Calculated properties

Crystal  Space group  Case  Method  Remark  Isotropic hfcc a(³¹P) [MHz]  Dipolar ³¹P hyperfine coupling T (A∥ = A_iso + 2T) [MHz]
GaP  -  Ga interstitial, charge 0, spin 1/2, about Cs symmetry, nucleus: P with 4 Ga at 2.36 to 2.38 Å, 3.45 Å from the atom with the most spin, mean of 2 alike  DD-PBE0 on HSE06 geometries  this charge is never the stable one; the state is in doubt; the isotropic part lacks core polarization  56.5  2.81
zinc-blende InP  F-43m  vacancy of In next to a vacancy of P, charge +1, spin 1/2, about Cs symmetry, nucleus: P with 4 In at 2.56 Å, 4.09 Å from the atom with the most spin, mean of 2 alike  DFT-HSE06  the isotropic part lacks core polarization  27.2  16.5
β-Si3N4  -  P dopant on a Si site adjacent to a P dopant on a Si site, charge -1, spin 1/2, about C1 symmetry, nucleus: P with 2 N at 1.73 to 1.76 Å, part of the defect and with the most spin  DFT-HSE06  this charge is never the stable one; the isotropic part lacks core polarization  328  263